First-principles data

crystal; symmetry; method; result
ordered Ta0.25Nb0.75V2; P3m1; r2SCAN; "mean Ta Bader volume 18.5 Å3; mean Nb Bader volume 17.0 Å3; mean V Bader volume 13.9 Å3"
Au4Sn2Sb; P21/m; r2SCAN; "mean Au Bader volume 22.0 Å3; mean Sn Bader volume 20.3 Å3; mean Sb Bader volume 24.9 Å3"
NaGeH; P21/m; r2SCAN; "mean Na Bader volume 10.2 Å3; mean Ge Bader volume 32.3 Å3; mean H Bader volume 10.1 Å3"
ZnMg3Li; Cmcm; r2SCAN; "mean Li Bader volume 3.9 Å3; mean Mg Bader volume 12.8 Å3; mean Zn Bader volume 49.5 Å3"
Rb2Li2NpSe4; C2/m; r2SCAN+rVV10; "mean Rb Bader volume 28.6 Å3; mean Li Bader volume 3.6 Å3; mean Np Bader volume 20.5 Å3; mean Se Bader volume 39.8 Å3"
Au4Mg3; I4/mmm; r2SCAN; "mean Mg Bader volume 5.6 Å3; mean Au Bader volume 26.4 Å3"
LaTiNbGe2; I-4m2; r2SCAN; "mean La Bader volume 21.9 Å3; mean Ti Bader volume 12.7 Å3; mean Nb Bader volume 20.0 Å3; mean Ge Bader volume 24.6 Å3"
PtPd5Ti6; Immm; r2SCAN; "mean Ti Bader volume 10.6 Å3; mean Pd Bader volume 19.8 Å3; mean Pt Bader volume 22.5 Å3"
Sn4AgPd3Y2; P-4m2; r2SCAN; "mean Y Bader volume 17.9 Å3; mean Pd Bader volume 23.2 Å3; mean Ag Bader volume 20.7 Å3; mean Sn Bader volume 23.1 Å3"
AlPd2MgSr2; Ibam; r2SCAN; "mean Sr Bader volume 22.8 Å3; mean Mg Bader volume 7.6 Å3; mean Pd Bader volume 42.7 Å3; mean Al Bader volume 11.5 Å3"
Sc2Sm2BaO7; P42/mnm; r2SCAN; "mean Ba Bader volume 22.6 Å3; mean Sm Bader volume 15.7 Å3; mean Sc Bader volume 8.1 Å3; mean O Bader volume 14.0 Å3"
V3Mn3Ag2O12; C2/c; r2SCAN+U; "mean Ag Bader volume 18.4 Å3; mean Mn Bader volume 9.1 Å3; mean V Bader volume 7.3 Å3; mean O Bader volume 13.4 Å3"